According to PBE, ordered NbAs0.25P0.75 in Cm, #8 has a DOS near E_F (about ±0.4 eV) of 0.287 states/eV per atom.
At the PBE level, PtNiSiGe in Pm, #6 (1/1 SL) shows a DOS near E_F (about ±0.4 eV) of 0.290 states/eV per atom.
According to PBE, PdNiSTe in P3m1 has a DOS near E_F (about ±0.4 eV) of 0.594 states/eV per atom.
At the PBE level, Na6ZnAlSn in Cm, #8 (1/1 SL) shows a DOS near E_F (about ±0.4 eV) of 0.354 states/eV per atom.
At the PBE level, Ni2InSb in Pmn2_1, #31 shows a DOS near E_F (about ±0.4 eV) of 0.394 states/eV per atom.
According to PBEsol, Fe2NiPtB4 in Pm, #6 (2/2 SL) has a DOS near E_F (about ±0.4 eV) of 0.450 states/eV per atom, a spin polarization near E_F of -18.92 % and a largest on-site spin moment of 0.627 μB.
At the WC level, Be2YNbSi2 in P-3m1 shows a DOS near E_F (about ±0.4 eV) of 0.242 states/eV per atom.
According to PBE, BaSrMoWO6 in P4mm, #99 (1/1 SL) has a DOS near E_F (about ±0.4 eV) of 0.357 states/eV per atom.
According to PBE, TaVCN in Pmn2_1, #31 (1/1 SL) has a DOS near E_F (about ±0.4 eV) of 0.605 states/eV per atom.
According to LDA, ZrScRu6C2 in P4/mmm, #123 (1/1 SL) has a DOS near E_F (about ±0.4 eV) of 0.453 states/eV per atom.
At the PBE level, Ti2PI in P-6m2 shows a DOS near E_F (about ±0.4 eV) of 0.683 states/eV per atom, a Hill shear modulus of 51.48 GPa, a VRH-averaged elastic modulus E of 127.4 GPa, a C11 of 136.8 GPa, a C12 of 59.91 GPa and a C13 of 41.46 GPa.
At the PBEsol level, FeCoPt2Pd2Ni2 in Pmmm, #47 (1/1 SL) shows a DOS near E_F (about ±0.4 eV) of 1.220 states/eV per atom, a spin polarization near E_F of -59.01 % and a largest on-site spin moment of 3.159 μB.
At the PBE level, Zr2HfTaGe4 in Pmmm, #47 (2/2 SL) shows a DOS near E_F (about ±0.4 eV) of 0.480 states/eV per atom.
According to PBE, PtPdSiGe in Pc, #7 (2/2 SL) has a DOS near E_F (about ±0.4 eV) of 0.310 states/eV per atom.
At the LDA level, Ga4PAsSb2 in Cm, #8 shows a DOS near E_F (about ±0.4 eV) of 0.058 states/eV per atom.
According to PBEsol, ordered Cd0.5Hg0.5As2 in F222, #22 (1/1 SL) has a DOS near E_F (about ±0.4 eV) of 0.129 states/eV per atom.
According to PBEsol, CdGeN2 in P3m1 has a DOS near E_F (about ±0.4 eV) of 0.114 states/eV per atom.
At the PBE level, NbSbTe8 in P422, #89 (1/1 SL) shows a DOS near E_F (about ±0.4 eV) of 0.393 states/eV per atom.
According to WC, C15 SrPd2 has a DOS near E_F (about ±0.4 eV) of 0.465 states/eV per atom.
According to PBE, CuNi2Ge2 in Pmma, #51 has a DOS near E_F (about ±0.4 eV) of 0.481 states/eV per atom.
According to LDA (VWN), TiZrGe in Cmcm, #63 has a DOS near E_F (about ±0.4 eV) of 1.157 states/eV per atom.
According to PW91, KInOSe in Pmm2, #25 has a DOS near E_F (about ±0.4 eV) of 0.140 states/eV per atom.
According to LDA, ZrSeTe in C2/m has a DOS near E_F (about ±0.4 eV) of 0.249 states/eV per atom.
According to LDA (VWN), C15 HfFe2 in Fd-3m has a DOS near E_F (about ±0.4 eV) of 0.957 states/eV per atom, a spin polarization near E_F of -9.67 % and a largest on-site spin moment of 1.741 μB.